First-principles data

Within DFT-LDA, vacancy-compensated Gd-doped HfO₂ (monoclinic, P21/c) with 6.25% Gd on cation sites and 1.56% vacancies on O sites (coherent with the (001) plane of the polar phase at +2% biaxial strain, in its own most stable orientation, one SQS supercell (Hf₃₀Gd₂O₆₃)) (remark: not checked against measurements) is found to have an energy relative to the polar Pca21 film of -67.6 meV per formula unit.
Within PBEsol on r2SCAN geometries, the point defect Tiᵢ in hafnium carbide [Fm3̄m, No. 225] (remark: not checked against measurements) is found to have a solution energy (against bulk Ti) of 7.28 eV.